First-principles data

## Sr2TiNbO6 (P4/mmm, No. 123), shear strain of +2.25% between the [110] and [001] directions
DFT (PBEsol) results
calculated band gap: 0.00 eV

## Bi2ScAlO6 (P-6m2, No. 187)
DFT (PBEsol) results
volume: 13.7 Å³ per atom

## Nb3Mo3Al2 (R32, No. 155), biaxial ε∥ = +2%, (0001) plane
DFT (PBEsol) results
calculated band gap: 0.00 eV

## ordered AsTa0.5Nb0.5O4 (Pm, No. 6)
optB88-vdW results
mean electron mass: 1.60 electron masses

## SnSiS2Se2, sheet, +1.5% biaxial strain in its plane
DFT (PBEsol) results
remark: doubtful
electron affinity: 5.96 eV

## BaCaOS (Cmcm, No. 63)
MACE-MPA-0 (machine-learned potential) results
volume: 23.8 Å³ per atom

## C54 TiSi2 (Fddd), -2.4% biaxial strain in the (010) plane
DFT-LDA results
density of states at the Fermi level: 0.374 states/eV per atom

## SnSiC2 (P3m1), P3m1 order with 38% unlike pairs
PET-OMAD-S+D3(BJ) (machine-learned potential) results
energy of formation: 0.36 eV per atom